First-principles data

hybrid DFT (HSE06) run on ruthenium diboride, (100)-cut slab, thickness of about 10 Å, with substitution of the outermost Ru by Ir finished: workfunction = 5.3 eV
DFT (PBEsol) run on L10 NiFe (No. 123), point defect Sn_Ni, x_Sn = 6.25% finished: lattice constant a = 2.482 Å, c-axis lattice parameter = 3.585 Å, average distance from the dopant site to its 12 nearest neighbors = 2.589 Å, change in average atomic volume = 2.426 %
hybrid DFT (HSE06) run on Sn3Si4 (C2/m), neutral Sn interstitial, 42-atom cell (remark: doubtful: the cell, or its vacuum, may be too small for this result) finished: DOS near EF (about ±0.4 eV) = 0.102 states/eV per atom
MACE-MPA-0+D3(BJ) (machine-learned potential) run on MgHfN2 (R-3m), (10-10) surface, 3.7 Å film finished: surface energy γ = 2.6 J m-2
DFT (PBEsol) run on GeSi2N4 (No. 11) finished: mean atomic volume = 11 Å³/atom
PET-OMAD-S (machine-learned potential) run on NbV2Mo (No. 123) finished: elastic modulus C44 = 22.36 GPa, isotropic Poisson ratio (VRH) = 0.412, polycrystalline longitudinal sound velocity = 5.208 km s⁻¹, transverse wave speed cT in a polycrystalline solid = 2.010 km s⁻¹, θD^el = 277.6 K
r2SCAN+SOC run on Y2HfP3 (No. 139) (remark: doubtful: it includes the strain energy of another functional's geometry) finished: formation energy = -1.7 eV/atom
DFT (r2SCAN) run on Cs6Sn2Bi3Sb3 (No. 1) finished: formation energy = -0.5 eV/atom
DFT (r2SCAN) run on YWO4 (No. 15) finished: mean atomic volume = 12 Å³/atom
DFT (r2SCAN) run on CaIn2Ga2 (No. 139), point defect In_Ga[0], 25-atom host supercell finished: displacement d_max of the most displaced host atom = 0.146 Å
hybrid DFT (HSE06) run on Cu2In3Ga (No. 115) finished: DOS near EF (about ±0.4 eV) = 0.279 states/eV per atom
DFT-LDA run on RuNi2Cu2 (R-3m), (11-20) surface, 8.9 Å film finished: DOS near EF (about ±0.2 eV) = 1.155 states/eV per atom
DFT (PBEsol) run on Sc6ZrSe8 (No. 139), point defect Te_Se (6-fold site), 1/16 substitution finished: DOS near EF (about ±0.4 eV) = 0.539 states/eV per atom
hybrid DFT (HSE06) run on Sc4S5Se(010) slab (No. 12), 5.5 Å slab finished: surface energy γ = 0.8 J m-2
DFT-LDA run on Ti2FeIn(110) slab (No. 123), 6.1 Å slab finished: workfunction = 4.5 eV
hybrid DFT (HSE06) run on Zr2PdNiCu2Ga2 (No. 115), point defect V_Cu[0] (14-fold site), 32-atom host supercell finished: DOS near EF (about ±0.4 eV) = 0.325 states/eV per atom